Formula, Method, Remark, Activation barrier from the adsorbed reactant [eV]
"surface reaction C2H5_ads → CH3_ads + CH2_ads on Mo5Si3(110), Si termination", optB88-vdW//rev-vdW-DF2, the same calculation in rev-vdW-DF2 missed its lab check, 2.25